First-principles data

With PET-OMAD-S (machine-learned potential), we obtain for InGa2As2Sb (P1) a modulus of rigidity (Hill average) of 28.48 GPa, an E_VRH of 72.68 GPa, a Poisson's ratio ν_H in the Hill approximation of 0.276, an isotropic aggregate V_P of 4.081 km/s, a polycrystalline shear wave velocity of 2.270 km/s and a θ_D from the mean sound velocity of 253.0 K.
With PET-MAD-S 1.6 (machine-learned potential), we obtain for Cs2PbCl2At2 (I4/mmm) a modulus of rigidity (Hill average) of 8.81 GPa, an E_VRH of 21.78 GPa, an elastic constant C11 of 31.62 GPa, an elastic constant C12 of 8.19 GPa, an elastic constant C13 of 3.85 GPa and an elastic constant C33 of 29.00 GPa.
Calculations on lanthanum manganese gallium sulfide (La3MnGaS7) (P6_3) with MACE-MPA-0 (machine-learned potential) (remark: not the ground state) yield a modulus of rigidity (Hill average) of 25.08 GPa, an E_VRH of 64.30 GPa, an elastic constant C11 of 87.70 GPa, an elastic constant C12 of 27.36 GPa, an elastic constant C13 of 39.95 GPa and an elastic constant C33 of 56.99 GPa.
Calculations on barium lanthanum ruthenium antimonide (Ba2LaRu6Sb6) (Fmmm) with PET-OMAD-S (machine-learned potential) yield a modulus of rigidity (Hill average) of 41.13 GPa, an E_VRH of 106.7 GPa, a maximum zone-centre vibrational frequency of the computational cell of 247.6 1/cm, a mixing enthalpy with respect to I4/mmm BaRu2Sb2 and I4/mmm LaRu2Sb2 of 11.89 meV atom⁻¹, a Poisson's ratio ν_H in the Hill approximation of 0.297 and an isotropic aggregate V_P of 4.080 km/s.
Calculations on MgHg2S3 (Cmc21) with PET-MAD-S 1.6 (machine-learned potential) yield a modulus of rigidity (Hill average) of 15.95 GPa, an E_VRH of 43.65 GPa, a maximum zone-centre vibrational frequency of the computational cell of 345.1 1/cm, a Poisson's ratio ν_H in the Hill approximation of 0.368, an isotropic aggregate V_P of 3.639 km/s and a polycrystalline shear wave velocity of 1.661 km/s.
With SevenNet-l3i5 (machine-learned potential), we obtain for Al2Si2O7 (P21/c) a modulus of rigidity (Hill average) of 77.24 GPa, an E_VRH of 193.6 GPa, a Poisson's ratio ν_H in the Hill approximation of 0.253, an isotropic aggregate V_P of 8.654 km/s, a polycrystalline shear wave velocity of 4.974 km/s and a θ_D from the mean sound velocity of 745.4 K.
Calculations on Ba2Pt4InSn intermetallic (P-3m1) with DFT-PBEsol yield a modulus of rigidity (Hill average) of 26.40 GPa, an E_VRH of 69.67 GPa, an elastic constant C11 of 141.8 GPa, an elastic constant C12 of 70.52 GPa, an elastic constant C13 of 26.09 GPa and an elastic constant C33 of 86.26 GPa.
Calculations on niobium iron arsenide (Nb6FeAs2) (P-62m) with SevenNet-0 (machine-learned potential) yield a modulus of rigidity (Hill average) of 27.52 GPa, an E_VRH of 78.43 GPa, an elastic constant C11 of 239.3 GPa, an elastic constant C12 of 183.4 GPa, an elastic constant C13 of 140.1 GPa and an elastic constant C33 of 191.9 GPa.
Calculations on cadmium tin oxide (Cd6SnO8) (Fm-3m) with DFT-PBEsol yield a modulus of rigidity (Hill average) of 46.78 GPa, an E_VRH of 125.0 GPa, an elastic constant C11 of 187.4 GPa, an elastic constant C12 of 97.42 GPa, an elastic constant C44 of 48.01 GPa and a Poisson's ratio ν_H in the Hill approximation of 0.336.
Calculations on ordered Hf1.5Zr1.5ZnO (Cm) with MACE-MPA-0 (machine-learned potential) yield a modulus of rigidity (Hill average) of 65.21 GPa, an E_VRH of 171.8 GPa, a maximum zone-centre vibrational frequency of the computational cell of 368.8 1/cm, a mixing enthalpy with respect to Cmcm Zr3ZnO and Cmcm Hf3ZnO of -7.313 meV atom⁻¹, a Poisson's ratio ν_H in the Hill approximation of 0.317 and an isotropic aggregate V_P of 5.022 km/s.
With DFT-PBEsol, we obtain for sodium gallium silicide (NaGaSi) (P6_3/mmc) a modulus of rigidity (Hill average) of 26.51 GPa, an E_VRH of 64.79 GPa, an elastic constant C11 of 148.2 GPa, an elastic constant C12 of 40.80 GPa and an elastic constant C13 of 6.87 GPa.
With rVV10, we obtain for sodium tantalum bromide (NaTaBr6) (C2/m) a modulus of rigidity (Hill average) of 7.13 GPa, an E_VRH of 18.54 GPa and a Poisson's ratio ν_H in the Hill approximation of 0.300.